Calculated properties

As2Se3 (space group C2/m), point defect Ga(As) (3-fold site), on 1 of 12 sublattice sites by MACE-MPA-0 (machine-learned potential) (remark: doubtful: it includes the strain energy of another functional's geometry) → ΔE_sub -0.8 eV